Computed values

compound  symmetry  method  result
MnSbSe2Cl  C2/m, no. 12  r²SCAN+rVV10  effective mass of electrons along the crystallographic b axis 0.18 m_e; m_e* (21° from [001]) 0.77 m_e; electron m* at 14° relative to [101] 1.0 m_e
Y4Mg3Al  R-3m, no. 166  DFT (r2SCAN)  G 32.5 GPa; modulus of elasticity 80.1 GPa; Poisson's coefficient ν 0.23; ρ 3.58 g/cc; bulk modulus B 49.6 GPa; universal anisotropy factor A_U 2.0
Zr3TaFe4  P4/mmm, no. 123  DFT (r2SCAN)  Zr 4d PDOS per atom integrated over occupied states 3.2; zirconium 4d band centre (filled states only, Fermi level at zero) -2.23 eV; Ta 5d PDOS per atom integrated over occupied states 4.0; tantalum 5d band centre (filled states only, Fermi level at zero) -2.69 eV; Fe 3d PDOS per atom integrated over occupied states 6.9; iron 3d band centre (filled states only, Fermi level at zero) -1.77 eV
LaMgCuAg  F-43m, no. 216  DFT (r2SCAN)  cell volume per atom 22 A^3/atom
C6H4BrClO  P2_1/c, no. 14  r²SCAN+rVV10  Br 4p PDOS per atom integrated over occupied states 5.0; DOS-weighted average of E − E_VBM over occupied Br 4p states -2.54 eV; Cl 3p PDOS per atom integrated over occupied states 5.0; DOS-weighted average of E − E_VBM over occupied Cl 3p states -3.27 eV
C9H10Br2N2O3  P-1, no. 2  r²SCAN+rVV10  convex hull distance ΔE_hull 271 meV per atom; E_coh 4.67 eV/atom; ρ 2.07 g/cc
Ba5InBr5  C2/m, no. 12  r²SCAN+rVV10  colour parameter L* 49; CIELAB a* (+ red, − green) 4; CIELAB b* 8; C* (CIELAB color) 9
Cs3SrCd2F9  P-3m1, no. 164  DFT (r2SCAN)  formation energy from the elements -3.0 eV/atom
MnNi2ZnN  P4/mmm, no. 123  DFT (r2SCAN)  electric field gradient V_zz at N -2.49 ×10²¹ V/m²; EFG asymmetry (N) 0.00; magnitude of e²qQ/h at the N site 1.23 MHz; highest ν_NQR(N) 0.924 MHz
ordered CeI0.5Cl2.5  Pm, no. 6  r²SCAN+U shifted to the HSE06 gap  lowest photon energy with direct absorption coefficient α_dir ≥ 1 μm⁻¹ 4.38 eV; computed absorption threshold measured from the band-gap energy 0.15 eV; lowest photon energy with direct absorption coefficient α_dir ≥ 10 μm⁻¹ 5.89 eV; coefficient of direct absorption for 589 nm light 0.00 per μm; photovoltaic efficiency limit of a 0.5 μm film from direct optical transitions 0.0 %
Cr4TiSe8  P-3m1, no. 164  DFT (r2SCAN)  G 35.4 GPa; modulus of elasticity 85.6 GPa; Poisson's coefficient ν 0.21; ρ 5.45 g/cc; bulk modulus B 47.1 GPa; universal anisotropy factor A_U 0.33
CaCoF4  I41/a  r²SCAN+U  maximum local spin magnetic moment μ_spin within a sphere 2.60 μ_B